[transition-state theory on r2SCAN+rVV10] clean W(110) surface, reaction Mo(CO)6 → Mo(CO)5* + CO* at a full inhibitor layer of thiophene (bound by thiophene → C4H4S*; 2.7 per nm²), 10 Pa gas pressure, 1.48 nm² cell (remark: not checked against measurements; from a constrained structure, not a true saddle; other bonds change too; the top may be a constrained point on the way into the layer; with estimated vibrations): log10 of the net rate per site in s⁻¹, ignoring competing reactions (150 °C) = -4.2, log10 of the net rate per site in s⁻¹, ignoring competing reactions (250 °C) = -3.8, log10 of the net rate per site in s⁻¹, ignoring competing reactions (350 °C) = -3.5
[transition-state theory on optB88-vdW//r2SCAN+rVV10] bare Cu(111), reaction RuO4 → RuO3* + O* at a full inhibitor layer of 1-hexyne (bound by BuCCH → C6H9* + ½ H2; 6.1 per nm²), 1.48 nm² cell, gas at 10 Pa (remark: not checked against measurements; each molecule is taken to wait as the bound ion; from a constrained structure, not a true saddle; the adsorbed precursor is ionized, so this holds only at about one per cell; the inhibitors move aside, over an unknown barrier; the rate leaves out the wait in a deeper state, so may be far too fast; the top may be a constrained point on the way into the layer; with estimated vibrations): log10 of the net rate per site in s⁻¹, ignoring competing reactions (150 °C) = -5.1, log10 of the net rate per site in s⁻¹, ignoring competing reactions (250 °C) = -3.7, log10 of the net rate per site in s⁻¹, ignoring competing reactions (350 °C) = -3.1
[transition-state theory on r2SCAN+rVV10] amorphous Al2O3 with 7.2 OH per nm², reaction O-H* + acetone → O-(acetone·H)*, 1.11 nm² cell, gas at 10 Pa (remark: this method missed its lab check on sticking probabilities; includes a surface proton's move; one patch of a glass that a learned potential made; the product can fall back, so it assumes a further step that takes 1 s; the slab has a lower form; with estimated vibrations): log10 of the net rate per site in s⁻¹, ignoring competing reactions (150 °C) = -16.4, log10 of the net rate per site in s⁻¹, ignoring competing reactions (250 °C) = -16.1, log10 of the net rate per site in s⁻¹, ignoring competing reactions (350 °C) = -16.0, log10 of the net rate per site in s⁻¹, ignoring competing reactions (450 °C) = -15.9
[transition-state theory on r2SCAN+rVV10] Ge(100)-(2×1), with one H on each dimer atom, reaction Ge-H* + Ge2H6 → Ge-GeH3* + GeH4, 1.28 nm² cell, gas at 10 Pa (remark: this method missed its lab check on sticking probabilities; a lower path may exist; with estimated vibrations): log10 of the net rate per site in s⁻¹, ignoring competing reactions (150 °C) = -21.2, log10 of the net rate per site in s⁻¹, ignoring competing reactions (250 °C) = -17.0, log10 of the net rate per site in s⁻¹, ignoring competing reactions (350 °C) = -14.2, log10 of the net rate per site in s⁻¹, ignoring competing reactions (450 °C) = -12.1
[transition-state theory on HSE06-D3(BJ)//r2SCAN+rVV10] amorphous Si3N4 with 4.3 NH2 and 4.3 NH per nm², reaction Ge2H6 → Ge2H5* + H* (with the H going to the surface's N, opening one of the surface's Si-N bonds), 1.16 nm² cell, gas at 10 Pa (remark: r2SCAN+rVV10 missed its lab check on sticking probabilities; its edge-sharing tetrahedra may be unusually reactive; one patch of a glass that a learned potential made; the product can fall back, so it assumes a further step that takes 1 s; the slab has a lower form; with estimated vibrations): log10 of the net rate per site in s⁻¹, ignoring competing reactions (150 °C) = -9.6, log10 of the net rate per site in s⁻¹, ignoring competing reactions (250 °C) = -10.1, log10 of the net rate per site in s⁻¹, ignoring competing reactions (350 °C) = -10.5, log10 of the net rate per site in s⁻¹, ignoring competing reactions (450 °C) = -10.7
[transition-state theory on r2SCAN+rVV10] (2×2)-O/Ru(0001) with 1/4 ML of O at hcp sites, reaction aniline → C6H6N* + H* (by C-H scission, on the surface's metal atoms), 10 Pa gas pressure, 1.01 nm² cell (remark: this method missed its lab check on sticking probabilities; assumes that the H is carried off): log10 of the net rate per site in s⁻¹, ignoring competing reactions (150 °C) = 1.7, log10 of the net rate per site in s⁻¹, ignoring competing reactions (250 °C) = 3.7, log10 of the net rate per site in s⁻¹, ignoring competing reactions (350 °C) = 4.2, log10 of the net rate per site in s⁻¹, ignoring competing reactions (450 °C) = 3.9
[transition-state theory on HSE06-D3(BJ)//r2SCAN+rVV10] amorphous SiO2 with 4.1 OH per nm², reaction O-H* + GeH4 → O-GeH3* + H2, 1.45 nm² cell, gas at 10 Pa (remark: r2SCAN+rVV10 missed its lab check on sticking probabilities; one patch of a glass that a learned potential made; the adsorbed and transition states count from slightly different forms of the surface; the slab has a lower form): log10 of the net rate per site in s⁻¹, ignoring competing reactions (150 °C) = -16.0, log10 of the net rate per site in s⁻¹, ignoring competing reactions (250 °C) = -12.7, log10 of the net rate per site in s⁻¹, ignoring competing reactions (350 °C) = -10.5, log10 of the net rate per site in s⁻¹, ignoring competing reactions (450 °C) = -8.8
[transition-state theory on r2SCAN+rVV10] amorphous HfO2 with 6.7 OH per nm², reaction O-H* + Hf(NMe2)4 → O-Hf(NMe2)3* + HNMe2 (Hf(NMe2)4 = tetrakis(dimethylamido)hafnium) at a full inhibitor layer of hexamethyldisilazane (bound by SiMe3(NHSiMe3) + H* → SiC3H9* + SiC3H11N; 2.5 per nm²), less one molecule per cell,, 1.19 nm² cell, gas at 10 Pa (remark: not checked against measurements; from a constrained structure, not a true saddle; one patch of a glass that a learned potential made; the separated products may be too high; the top may be a constrained point on the way into the layer; with estimated vibrations): log10 of the net rate per site in s⁻¹, ignoring competing reactions (150 °C) = 4.1, log10 of the net rate per site in s⁻¹, ignoring competing reactions (250 °C) = 3.9, log10 of the net rate per site in s⁻¹, ignoring competing reactions (350 °C) = 3.0